| formula | space group | case | method | remark | result |
|---|---|---|---|---|---|
| bare Ru(0001) slab | - | surface Ru atom (bonded to 9 Ru, and to Zr of the adsorbate; 0.1 Å below the adsorbate-free surface's top heavy atom) beside intact adsorbed ZrCl4, coverage = 0.99/nm2 | RPBE ΔSCF on r2SCAN+rVV10 geometries | its lab check passed, but had no case like this | EB(Ru 3d5/2) (EF = 0, calibrated to one experimental line) 279.53 eV; Ru 3d5/2 CLS relative to the substrate component -0.46 eV |
| ZnF2(110) facet | - | reaction Zn* + F* + SiBr4(g) → ZnBr* + SiFBr3(g) at a top Zn atom (originally bonded to 5 F), 1.65 nm² surface cell | rev-vdW-DF2//r2SCAN+rVV10 | not checked against measurements | reaction energy of ligand uptake -0.92 eV |
| monoclinic Ga2O3 | - | O-site S adjacent to O-site F (S_O–F_O), +1 charge state, on the oxygen site with 3 gallium neighbors between 1.84 and 1.94 Å | r2SCAN | such values missed their lab check | O 1s BE shift vs. the defect-free crystal in the initial-state approximation (single atom 2.7 Å from the defect centre, 3rd highest in value of 3 environments at this distance) 0.27 eV; initial-state O 1s core-level binding energy shift relative to the pristine crystal for an atom 2.7 Å from the defect center (2nd highest value among 3 inequivalent site types at that distance) 0.35 eV; initial-state O 1s BE shift vs. pristine bulk (one atom at 2.7 Å from the defect center, highest-valued of 3 distinct environments there) 0.50 eV; initial-state O 1s core-level binding energy shift relative to the pristine crystal for an atom 2.9 Å from the defect center 0.48 eV; initial-state O 1s core-level binding energy shift relative to the pristine crystal for an atom 3.3 Å from the defect center 0.38 eV; initial-state O 1s core-level binding-energy shift relative to the perfect crystal (single atom 3.5 Å from the defect center, lower value of the 2 inequivalent sites at that distance) 0.14 eV |
| aqueous Al(OH)F(H2O)-OAl(OH)2(H2O) + H2O2 reaction (Al–O cleaved, etchant O–O bond preserved, Al2O3 cluster model) | - | microsolvated by 3 extra waters, 1 mol/L etchant, metal binds the entering ligand first | r2SCAN-D4/SMD//B3LYP-D4 | this method missed its lab check; the metal has fewer neighbors than in many solids, so may react far more easily than its film; the metal may hold too few waters; ωB97M-V's barriers on metals are below measured ones; forms with a further bridge, which can be much lower, were left out | ΔG‡ at 25 °C (maximum rise in G from the reactants or any prior minimum) 40.3 kJ/mol; log10 k (Eyring, per bond, k in s⁻¹, 25 °C, 1 M etchant) 5.7 |
| gaseous S(O)H | - | name: hydridooxosulfur | B2GP-PLYP-D3(BJ)//ωB97X-D3(BJ) | - | EA (adiabatic) 1.20 eV |
| a-InGaZnO4 (6.9 OH/nm²) | - | reaction HfCl4 → HfCl3* + Cl* at a full inhibitor layer of (dimethylamino)trimethylsilane (bound by SiMe3(NMe2) + H* → SiC3H9* + C2H7N; 3.4 per nm²), less one molecule per cell,, 1.16 nm² supercell | r2SCAN+rVV10 | not checked against measurements; one patch of a glass that a learned potential made; the slab has a lower form | E(adsorbed products) − E(separated reactants) -1.99 eV |
| dissociative ionization of gas-phase WSF4 by electron impact to give WSF3⁺ + F + 2e⁻ | - | - | CCSD(T)//ωB97X-D3(BJ) | not checked against measurements | reaction threshold energy from thermochemistry at 0 K 13.36 eV |
| hydroxylated m-HfO2(-111) with terminal and bridging OH coverages of 2.3 and 2.3 nm⁻² | - | surface Hf atom (bonded to 6 O, and to F of the adsorbate; 1.6 Å below the adsorbate-free surface's top heavy atom; one of 2 alike) beside intact adsorbed HfF4, coverage = 0.76/nm2 | r2SCAN ΔSCF on r2SCAN+rVV10 geometries | its lab check passed, but had no case like this; less sure for a transition metal in a compound | Hf 4f7/2 CLS relative to the substrate component 0.26 eV; Hf 4f7/2 core-level shift excluding final-state screening, relative to the same line of the substrate 0.05 eV; final-state contribution to the Hf 4f7/2 core-level shift relative to the substrate peak 0.21 eV |
| gas-phase dissociation MoCpH(CO)2 → MoH(CO)2 + Cp | - | - | ωB97M-V//ωB97X-D3(BJ) | not checked against measurements; a ground state's spin is unsure | bond cleavage energy at 0 K 4.36 eV |
| bare, unpassivated (10-10) AlN | - | Si atom (in Cl3Si; bonded to 3 Cl, and to N of the surface) of reacted SiCl4 (split into Cl3Si (on Al and N) and Cl (on Al)), coverage = 1.08/nm2 | r2SCAN on r2SCAN+rVV10 geometries | other products may be lower | ground-state QTAIM charge of Si 2.90 e; Bader charge on Si in the core-hole state, including the charge of the hole 2.37 e; gain in QTAIM electron population of the adsorbate due to the core hole (exaggerates the charge transfer) 0.46 |
| tetragonal IrIn3 | P42/mnm, #136 | r2SCAN-optimized geometry | r2SCAN + spin-orbit coupling | - | Sharvin conductance per unit area through the (001) plane 0.162 ×10¹⁵ S/m²; Sharvin conductance per unit area through the (100) plane 0.133 ×10¹⁵ S/m²; Sharvin conductance per unit area through the (110) plane 0.129 ×10¹⁵ S/m²; Sharvin conductance per unit area through the (101) plane 0.143 ×10¹⁵ S/m²; Sharvin conductance per unit area through the (111) plane 0.142 ×10¹⁵ S/m² |
| the reactant complex of the gas-phase ligand exchange CrO2Cl2 + AlH3 → CrH(O)2Cl + AlH2Cl | - | singlet | r2SCAN-D4//ωB97X-D3(BJ) | not checked against measurements | enthalpy relative to the separated reactants at 298 K -60.5 kJ/mol |
| Al_3/hydroxylated α-Al2O3(0001) with 15.3 μ-OH per nm² | - | best structure from the search, no reaction with the substrate | r2SCAN+rVV10 | this method missed its lab check; may include a change of the surface itself; rests on an intact structure that is metastable against reacting with the surface | Eb/n relative to isolated adatoms (positive = attractive) 0.87 eV; detachment energy of one atom to an isolated adatom 2.02 eV; formation energy per metal atom (reference: bulk metal) 1.55 eV; binding energy per atom relative to free atoms (positive = bound) 2.19 eV |
| orthorhombic NbRhP | Pnma, #62 | r2SCAN-relaxed structure, b < a < c | r2SCAN + spin-orbit coupling | - | ⟨vF⟩ 3.01 ×10⁵ m/s |
| Si(110) with a monolayer of H (one on each outermost Si atom) | - | etch step (*Si)(*SiH)2SiCl + HCl(g) → (*Si)(*SiH)SiCl2 + *SiH2 (HCl breaking the Si-Si chain bond), 1.25 nm² surface cell | RPBE//r2SCAN+rVV10 | r2SCAN+rVV10 missed its lab check on barriers | activation energy Ea with respect to the adsorbed reactant state 2.24 eV; E(TS) − E(separated reactants) 2.25 eV; reverse activation energy 0.73 eV |
| the gas-phase dissociative electron attachment e⁻ + Zr(OMe)3 → Zr(OMe)2⁻ + OCH3 | - | - | PBE0-D3(BJ)//ωB97X-D3(BJ) | not checked against measurements | reaction threshold energy from thermochemistry at 0 K 4.46 eV |
| a-SiO2 (4.1 OH/nm²) | - | reaction O-H* + Ru(dmbd)(CO)3 → O-Ru(CO)3(dmbd·H)* (Ru(dmbd)(CO)3 = tricarbonyl(2,3-dimethylbutadiene)ruthenium) at a full inhibitor layer of (dimethylamino)trimethylsilane (bound by SiMe3(NMe2) + H* → SiC3H9* + C2H7N; 2.8 per nm²), 1.45 nm² supercell | rev-vdW-DF2//r2SCAN+rVV10 | not checked against measurements; one patch of a glass that a learned potential made; the slab has a lower form | E(adsorbed products) − E(separated reactants) 1.57 eV |
| amorphous In-Ga-Zn oxide (In:Ga:Zn = 1:3:6) | - | Zn atom (bonded to 4 O; 3.80 Å from the defect) at interstitial H (charge -1; as H on metal; nearest metals Ga at 1.6 Å, Zn at 2.0 Å, Zn at 2.1 Å, Zn at 3.2 Å and Zn at 3.3 Å) | LAK on r2SCAN geometries | such values missed their lab check; a learned potential made the glass; usually not the lowest form at this charge | C_Q(⁶⁷Zn) 16.8 MHz |
| the reaction (CH3)3CN* + O* → CH3C(CH2)(CH3)N* + OH* on W(110) | - | - | optB88-vdW//rev-vdW-DF2 | not checked against measurements | reaction energy E_rxn, non-interacting separate adsorbates 1.09 eV |
| gaseous Ir(CO)(N2) | - | name: carbonyl(dinitrogen)iridium | ωB97X-D3(BJ) | - | stockholder (Hirshfeld) charge on Ir -0.07 e; sum of Hirshfeld atomic charges over the CO ligand -0.03 e; Hirshfeld charge on the dinitrogen ligand 0.10 e; unpaired spin population on iridium from Hirshfeld analysis 1.02; Hirshfeld fragment spin population ρ_spin of the carbonyl ligand -0.02; Hirshfeld spin population on the dinitrogen ligand 0.00 |
| the reaction SiCl2CH3* → CH3* + SiCl2* on Co(0001) | - | - | harmonic transition-state theory on r2SCAN+rVV10//rev-vdW-DF2 | the same calculation in rev-vdW-DF2 missed its lab check on barriers | log10 of the forward rate constant in s⁻¹ at 200 °C 3.2; log10 of the forward rate constant in s⁻¹ at 300 °C 4.7; log10 of the forward rate constant in s⁻¹ at 400 °C 5.8; log10 of the reverse rate coefficient in s⁻¹ per surface site at 300 °C, for unit coverages of the reacting species 6.9 |
| cubic ZrN | Fm-3m, #225 | Cl interstitial (Cl_i), host N forced off its site and replaced there by Cl, exposed to 1 bar Cl2 gas, compound formation suppressed | r2SCAN+rVV10 on rescaled r2SCAN geometries | not checked against measurements; the small cell strains the interstitial, raising its energy | log₁₀ ceq (dissolved Cl atoms per host atom, T = 100 °C) -89.7; log₁₀ ceq (dissolved Cl atoms per host atom, T = 400 °C) -51.6; log₁₀ ceq (dissolved Cl atoms per host atom, T = 800 °C) -34.0 |
| aqueous reaction CH3C(O)OOH + H14Si9 (SMILES [SiH2]1[SiH]2[SiH2][SiH]3[SiH2][SiH]1[SiH2][SiH]3[SiH2]2) → CH3COOH + H14OSi9 (SMILES O1[SiH]2[SiH2][SiH]3[SiH2][SiH]1[SiH2][SiH]([SiH2]2)[SiH2]3) | - | 1 M undissociated species in pure water, implicit solvent only | DLPNO-CCSD(T)/CBS//B3LYP-D4 plus ωB97M-V/SMD solvation | checked against only a few measurements | free energy of reaction ΔGr (T = 25 °C) -475.7 kJ/mol |
| F on O's site in amorphous In-Ga-Zn oxide (In:Ga:Zn = 1:1:4) | - | at an O site originally bonded to Ga at 1.86 Å, Zn at 2.06 Å, In at 2.09 Å, Fermi level at the conduction band minimum, against ½F2 and ½O2 | HISS | a learned potential made the glass; not checked against measurements; one site in one model; may include the glass's own relaxation | defect formation energy, q = +1 -0.76 eV |
| titanium vacancy on the silicon/titanium-terminated (001) face of C49-type TiSi2 | - | ideal, unreconstructed surface | r2SCAN + transition-state theory with r2SCAN vibrations | this method missed its lab check on pure metals' adatoms; a lower path may exist; a lower form of the defect may exist; may not be converged with the cell's size; uses lower magnetic states in which it wasn't relaxed; this ideal face wouldn't be stable in equilibrium | lg(δD) for surface mass transport parallel to [100], δD in cm³/s, T = 100 °C, stoichiometric crystal -46.6; lg(δD) for surface mass transport parallel to [100], δD in cm³/s, T = 300 °C, stoichiometric crystal -33.0; lg(δD) for surface mass transport parallel to [100], δD in cm³/s, T = 400 °C, stoichiometric crystal -29.2 |
| bare Rh(111) slab | - | surface Rh atom (bonded to 9 Rh, and to Zn of the adsorbate; level with the adsorbate-free surface's top heavy atom; one of 3 alike) beside the adsorbed product of the step ZnEt2 → ZnEt* + Et*, coverage = 1.01/nm2 | r2SCAN+rVV10 | the product may have lower forms | min. Rh-Rh bond distance 2.65 Å; max. Rh-Rh bond distance 2.72 Å; Rh(surface)-Zn(adsorbate) bond distance 2.59 Å |
| P-substituted Si3Ge (P-4m2 host, 2.08% P occupancy of the Si sites, 7.5×10²⁰ dopants per cm³) | - | ordered alloy, periodic array of neutral dopants, site beside 4 Si, at the undoped r2SCAN lattice, site symmetry -42m, no spin-orbit coupling | HSE06 on r2SCAN geometries | this method missed its lab check; another form is close in energy, and other methods may prefer it | calculated Δ(EC − EV) on doping for the host-like band edges 0.000 eV |
| gas-phase formation of Al(HCOO)(CH3)2 and HCl from Al(CH3)2Cl and HCOOH by protonolysis | - | - | ωB97X-D3(BJ) | - | activation entropy ΔS‡ at 298 K and 1 bar for the singlet pathway from isolated reactants -164.5 J/(mol K); zero-point energy correction to the activation enthalpy from separated reactants (singlet pathway) -5.1 kJ/mol |
| cyclo[CH(SiCl2)CHCHCHCH](ads) on HfSi(210) (Si-terminated, axis convention b < c < a) | - | - | r2SCAN+rVV10//rev-vdW-DF2 | the same calculation in rev-vdW-DF2 missed its lab check | formation energy relative to HCl(g), SiH4(g), CH4(g) and H2(g) 2.71 eV |
| the aqueous cleavage of the Al-O bond of Al(OH)2(H2O)-OAl(OH)2(H2O) (a cluster model of Al2O3) by HBr | - | 3 further explicit waters, etchant at 1 mol/L, its parts already together, direct path with no adduct | PBE0-D3(BJ)/SMD//B3LYP-D4 | this method missed its lab check; the change with temperature is unreliable; the metal has fewer neighbors than in many solids, so may react far more easily than its film; the metal may hold too few waters; ωB97M-V's barriers on metals are below measured ones; forms with a further bridge, which can be much lower, were left out | log10(k_Eyring/s⁻¹) per bond at 80 °C with 1 mol/L pre-associated etchant 4.9 |
| the aqueous oxidation of the Si-Ge bond of SiH2(OH)-Ge(SiH3)3 (a cluster model of SiGe) by peracetic acid | - | 3 further explicit waters, etchant at 1 mol/L, an alternative to the lowest path found, one-step oxidation | ωB97M-V/SMD//B3LYP-D4 | this method missed its lab check; ωB97M-V's barriers for Ge and SiGe are far above those from measured etch rates | ΔG‡ at 25 °C (maximum rise in G from the reactants or any prior minimum) 109.7 kJ/mol |
| β-Si3N4(0001) bearing 6.0 NH2 groups and 6.0 NH groups per nm² | - | reaction N-H* + Si(nPr)Cl3 → N-Si(nPr)Cl2* + HCl (first ligand exchange), 1.50 nm² surface cell | transition-state theory on ωB97M-V//r2SCAN+rVV10 with a CCSD(T) cluster correction | r2SCAN+rVV10 missed its lab check on barriers | log10 r (r in s⁻¹ per free site), from the gas phase at 1 Torr and 100 °C -1.9; log10 r (r in s⁻¹ per free site), from the gas phase at 1 Torr and 200 °C -1.7; log10 r (r in s⁻¹ per free site), from the gas phase at 1 Torr and 300 °C -1.6; log10 r (r in s⁻¹ per free site), from the gas phase at 1 Torr and 400 °C -1.4; log10 of the rate constant in s⁻¹ from the adsorbed state at 100 °C 4.1; log10 of the rate constant in s⁻¹ from the adsorbed state at 200 °C 5.8 |